DFT results

Calculations on Tl3AgNa2S6 (space group C2/m, #12) with DFT-PBEsol (remark: doubtful: the cell and its end members may not have kept one structure) yield a mixing energy relative to AgTlS2 and NaTlS2 in the R-3m structure of 9.522 meV/atom.